{"formula": "zinc-blende GaAs", "sg": "F-43m", "case": "S on As's site next to Sn on Ga's site, in its lowest form at each charge", "xc": "DFT-r2SCAN", "remark": "the pair may not be bound", "ΔV_rel (q = +2, E_F = E_V) [Å^3]": 12.6, "V_rel (q = +2, E_F = CBM) [Å^3]": 48.1, "biaxial strain coefficient of the formation energy ((001) plane, tensile strain positive) in charge state +2, Fermi energy at the valence-band maximum [meV/%]": -65, "strain derivative of the defect formation energy for uniaxial stress along [110] (tensile strain positive), charge state +2, E_F at the VBM, minimum over defect orientations [meV/%]": -33, "upper limit over orientations of the formation energy vs. tensile strain slope, uniaxial stress along [110], charge +2, Fermi energy at the valence band edge [meV/%]": -31}
{"formula": "4H-silicon carbide", "case": "substitutional vanadium on the Si site paired with a F interstitial defect, most favourable atomic arrangement for each defect charge", "xc": "DFT-r2SCAN", "remark": "not checked against measurements", "ΔV_rel (q = -2, E_F = E_V) [Å^3]": 14.5, "V_rel (q = -2, E_F = CBM) [Å^3]": 13.8, "biaxial strain coefficient of the formation energy ((001) plane, tensile strain positive) in charge state -2, Fermi energy at the valence-band maximum [meV/%]": -308, "strain derivative of the defect formation energy for uniaxial stress along [100] (tensile strain positive), charge state -2, E_F at the VBM, minimum over defect orientations [meV/%]": -131, "upper limit over orientations of the formation energy vs. tensile strain slope, uniaxial stress along [100], charge -2, Fermi energy at the valence band edge [meV/%]": -109}
{"formula": "rutile SnO2", "sg": "P42/mnm", "case": "Zn on Sn's site next to interstitial H, in its lowest form at each charge", "xc": "DFT-r2SCAN", "remark": "not checked against measurements", "ΔV_rel (q = -1, E_F = E_V) [Å^3]": 2.9, "V_rel (q = -1, E_F = CBM) [Å^3]": -5.7, "biaxial strain coefficient of the formation energy ((001) plane, tensile strain positive) in charge state -1, Fermi energy at the valence-band maximum [meV/%]": -78, "strain derivative of the defect formation energy for uniaxial stress along [100] (tensile strain positive), charge state -1, E_F at the VBM, minimum over defect orientations [meV/%]": -22, "upper limit over orientations of the formation energy vs. tensile strain slope, uniaxial stress along [100], charge -1, Fermi energy at the valence band edge [meV/%]": -9}
{"formula": "monoclinic zirconia", "case": "substitutional Al on the Zr site paired with substitutional Cl on the O site, most favourable atomic arrangement for each defect charge", "xc": "DFT-r2SCAN", "remark": "not checked against measurements", "Ω_rel at q = 0 [Å^3]": 5.8, "strain derivative of the formation energy in charge state 0 under tensile biaxial strain in the (001) plane [meV/%]": 35, "dE_f/dε (uniaxial stress ∥ [100], tensile ε > 0, q = 0) [meV/%]": -26}
{"formula": "zinc-blende indium phosphide", "case": "substitutional Sb on the In site, most favourable atomic arrangement for each defect charge", "xc": "DFT-HSE06", "ΔV_rel (q = +1, E_F = E_V) [Å^3]": 8.4, "V_rel (q = +1, E_F = CBM) [Å^3]": 22.5, "biaxial strain coefficient of the formation energy ((001) plane, tensile strain positive) in charge state +1, Fermi energy at the valence-band maximum [meV/%]": -34, "∂E_form/∂ε for [110] uniaxial loading with free lateral relaxation, tensile strain positive, charge +1, Fermi energy at the VBM [meV/%]": -17}
{"formula": "alpha-alumina", "case": "substitutional La on the Al site, most favourable atomic arrangement for each defect charge", "xc": "DFT-r2SCAN", "remark": "not checked against measurements", "Ω_rel at q = 0 [Å^3]": 18.3, "strain derivative of the formation energy in charge state 0 under tensile biaxial strain in the (001) plane [meV/%]": -617, "dE_f/dε (uniaxial stress ∥ [100], tensile ε > 0, q = 0) [meV/%]": -218}
{"formula": "2H-aluminum nitride", "case": "substitutional Ca on the Al site paired with a N vacancy, most favourable atomic arrangement for each defect charge", "xc": "DD-r²SCAN", "remark": "not checked against measurements", "ΔV_rel (q = +1, E_F = E_V) [Å^3]": 11.1, "V_rel (q = +1, E_F = CBM) [Å^3]": 18.1, "biaxial strain coefficient of the formation energy ((001) plane, tensile strain positive) in charge state +1, Fermi energy at the valence-band maximum [meV/%]": -206, "strain derivative of the defect formation energy for uniaxial stress along [100] (tensile strain positive), charge state +1, E_F at the VBM, minimum over defect orientations [meV/%]": -85, "upper limit over orientations of the formation energy vs. tensile strain slope, uniaxial stress along [100], charge +1, Fermi energy at the valence band edge [meV/%]": -50}
{"formula": "C-type yttrium oxide", "case": "substitutional Ge on the Y site paired with substitutional Zr on the Y site, most favourable atomic arrangement for each defect charge", "xc": "DFT-r2SCAN", "remark": "not checked against measurements", "ΔV_rel (q = -1, E_F = E_V) [Å^3]": 1.1, "V_rel (q = -1, E_F = CBM) [Å^3]": -3.2}
{"formula": "NbN", "sg": "P-6m2", "case": "F trapped at a vacancy of N, F next to 6 Nb and 8 N", "xc": "DFT-r2SCAN", "remark": "rough, from a coarse k-mesh", "V_rel [Å^3]": 3.1}
{"formula": "diamond cubic Si", "sg": "Fd-3m", "case": "Al on Si's site next to Pt on Si's site, in its lowest form at each charge", "xc": "DD-r²SCAN", "remark": "the spin is unsure", "ΔV_rel (q = -1, E_F = E_V) [Å^3]": 2.2, "V_rel (q = -1, E_F = CBM) [Å^3]": 4.9, "minimum dE_f/dε over defect orientations for biaxial tensile strain in the (001) plane, q = -1, E_F at the VBM [meV/%]": -94, "maximum dE_f/dε over defect orientations for biaxial tensile strain in the (001) plane, q = -1, E_F at the VBM [meV/%]": 22, "strain derivative of the defect formation energy for uniaxial stress along [110] (tensile strain positive), charge state -1, E_F at the VBM, minimum over defect orientations [meV/%]": -141, "upper limit over orientations of the formation energy vs. tensile strain slope, uniaxial stress along [110], charge -1, Fermi energy at the valence band edge [meV/%]": 53}
{"formula": "CuAu-I ordered InGaAs2", "sg": "P-4m2", "case": "Ir on Ga's site, an ordered alloy, in its lowest form at each charge", "xc": "DFT-r2SCAN", "remark": "the spin is unsure; not checked against measurements", "Ω_rel at q = 0 [Å^3]": -2.8, "strain derivative of the formation energy in charge state 0 under tensile biaxial strain in the (001) plane [meV/%]": -48, "slope of the formation energy with tensile strain under uniaxial stress along [100] of the tetragonal cell, charge 0 [meV/%]": -23}
{"formula": "monoclinic HfO2", "sg": "P21/c", "case": "Sr on Hf's site next to interstitial Cu, in its lowest form at each charge", "xc": "DFT-r2SCAN", "remark": "not checked against measurements", "Ω_rel at q = 0 [Å^3]": 21.1}
{"formula": "disilicon dinitride oxide", "sg": "Cmc21, orthorhombic", "case": "substitutional C on the N site paired with an O vacancy, most favourable atomic arrangement for each defect charge", "xc": "DFT-r2SCAN", "remark": "not checked against measurements", "Ω_rel at q = 0 [Å^3]": -3.8}
{"formula": "Ti2N", "sg": "P42/mnm", "case": "S migration by the interstitial mechanism, at rest S takes a site of N and pushes that atom out, at the highest saddle for diffusion in three dimensions, S next to 6 Ti and 1 N, host N displaced off the lattice sites", "xc": "DFT-r2SCAN", "remark": "rough, from a coarse k-mesh", "V_rel [Å^3]": 16.6}
{"formula": "platinum", "sg": "Fm-3m, cubic", "case": "substitutional Al impurity paired with the vacancy, at the global minimum of its migration energy profile", "xc": "RPBE", "remark": "the same calculation in PBEsol missed its lab check", "V_rel [Å^3]": -8.9}